When Ba3BiAs3 in P2_13 is calculated with r²SCAN+rVV10, the ρ is 5.86 g/cm3, the energy relative to competing phases is 21 meV per atom and the E_coh is 3.77 eV/atom.
When Cu12Si in Im-3 is calculated with r²SCAN, the ρ is 8.56 g/cm3, the energy relative to competing phases is 78 meV per atom, the E_coh is 3.90 eV/atom and the D(EF) is 0.30 per eV per atom.
When CuTiO3 in Imm2 is calculated with r²SCAN+U, the ρ is 5.22 g/cm3 and the energy relative to competing phases is 86 meV per atom.
We ran r²SCAN on Co2MnS4 in Fd-3m and found that its ρ is 4.46 g/cm3 and its E_coh is 4.18 eV/atom.
When Sc3HfSiO4(AsO4)3 in P-4m2 is calculated with r²SCAN, the ρ is 5.02 g/cm3, the energy relative to competing phases is 20 meV per atom and the E_coh is 5.91 eV/atom.
We ran r²SCAN+rVV10 on CsCu7 in C2/m and found that its ρ is 5.11 g/cm3, its energy relative to competing phases is 114 meV per atom, its E_coh is 3.60 eV/atom and its D(EF) is 0.41 per eV per atom.
We ran r²SCAN+rVV10 on Zn2Sn2SbP3 in C2 and found that its ρ is 4.98 g/cm3, its energy relative to competing phases is 32 meV per atom and its E_coh is 3.15 eV/atom.
When W2ReGa in P4/nmm is calculated with r²SCAN, the ρ is 17.11 g/cm3, the energy relative to competing phases is -4 meV per atom, the E_coh is 6.64 eV/atom and the D(EF) is 0.26 per eV per atom.
When TiRuGe in Pnma is calculated with r²SCAN, the ρ is 8.10 g/cm3, the energy relative to competing phases is 91 meV per atom, the E_coh is 5.59 eV/atom and the D(EF) is 0.22 per eV per atom.
We ran r²SCAN on BaMgPF in P4/nmm and found that its ρ is 3.97 g/cm3, its energy relative to competing phases is -31 meV per atom and its E_coh is 4.31 eV/atom.
When infinite-layer SrFeO2 in P4/mmm is calculated with r²SCAN+U, the ρ is 5.25 g/cm3 and the energy relative to competing phases is 26 meV per atom.
We ran r²SCAN+rVV10 on RbAu3Ga4 in P4/mmm and found that its ρ is 9.24 g/cm3, its E_coh is 3.28 eV/atom and its D(EF) is 0.337 per eV per atom.